Compound & Case & Functional & Remark & Initial-state energy relative to the isolated neutral passivated site and gas-phase H$_2$O [eV] & Energy of the transition state with respect to a lone neutral passivated site and a free H$_2$O molecule [eV] & E$_{FS}$ relative to isolated neutral passivated site + H$_2$O(g) [eV] \\
\hline
near-interface dangling-bond defect on a Si atom bonded to three O atoms, in SiO$_2$ on (001) silicon (model 2) & 2.6 Å into the amorphous SiO2 from interface 1, total charge 0, reaction: Si-Cl + H2O → Si-OH + HCl & r2SCAN+rVV10 & one path at one site in one model; not checked against measurements & -0.53 & 0.61 & -0.93 \\
SiO$_2$ on strained Si$_{0.75}$Ge$_{0.25}$(001), lattice-matched in-plane to Si & Si dangling bond (backed by two Si and one Ge, a model of the Pb1 centre) near the interface, 1.0 Å into the Si0.75Ge0.25 from interface 1, total charge 0, reaction: Si-Cl + H2O → Si-OH + HCl & HISS & one path at one site in one model; not checked against measurements & -0.17 & 1.13 & 0.37 \\